{"compound": "CH2OH adsorbed on a (211) rhodium surface already carrying 1.7 ethylcyclopentadienyl ligands per square nanometer", "system": "1.78 nm² cell", "method": "rev-vdW-DF2", "d_min(C–Rh), adsorbate C to surface Rh [Å]": 2.04, "d_min(O–Rh), adsorbate O to surface Rh [Å]": 2.26, "intramolecular C–H bond length of the adsorbed species [Å]": 1.10, "intramolecular C–O bond length of the adsorbed species [Å]": 1.45, "intramolecular O–H bond length of the adsorbed species [Å]": 0.99}